Computed values

1. C2FNO in P-1, no. 2: r²SCAN+D3(BJ) mean atomic volume 15 Å³ per atom